First-principles data

r2SCAN+rVV10 predicts that ZrCl4/Ti(0001), clean surface (coverage 0.84 per nm², intact) (remark: partly dissociated, with a bond stretched by over 18%; may include a change of the slab's magnetic state; the slab's magnetism is unchecked; the slab's magnetism is probably much exaggerated; at best metastable, as a reacted form is lower in r2SCAN+rVV10) has a work function change on adsorption of -0.22 eV and a magnitude of the adsorbate's Hirshfeld spin moment of 0.37 μB.